## Au$_4$GaHf (space group Cmmm), (100) surface, d$_{slab}$ = 4.9 Å
DFT-r2SCAN results
work function: 4.72 eV

## Sr4IrPd (space group C2/c), (001) surface, 6.4 Å film
MS-B86bl results
work function: 2.37 eV

## Ge$_2$Pd$_6$S (space group P$\bar{6}$2m), (10$\bar{1}$0) surface, d$_{slab}$ = 12.0 Å
DFT-PBEsol results
work function: 4.84 eV

## Ge$_3$NiSr (space group I4mm), (100) surface, d$_{slab}$ = 4.3 Å
DFT-r2SCAN results
work function: 3.84 eV